Calculated properties

PBE predicts that TiNbCN (space group P4/mmm) has a lattice constant a of 3.101 Å, a lattice constant c of 4.365 Å, a density of 6.597 g/cm³, a mean distance to the nearest neighbour of 2.183 Å and a shortest distance between two atoms of 2.183 Å.
PBE gives a zinc-on-copper substitution (Zn_Cu) in Ag-Cu-Al compound AgCuAl6 (space group Pmmm) (1-in-4 replacement) a lattice constant a of 2.864 Å, a lattice constant b of 5.728 Å, a lattice constant c of 7.832 Å, a mean distance from the doped site to its 12 nearest neighbours of 2.801 Å and a change in volume per atom of 0.758 %.